reaction 2 MoO2Cl2(g) + 8 HCOOH(g) → Mo(s) + MoCl4(g) + 8 CO2(g) + 4 H2(g) + 4 H2O(g) by CCSD(T) with measured sublimation enthalpies => ΔH(298 K) of reaction -1.82 eV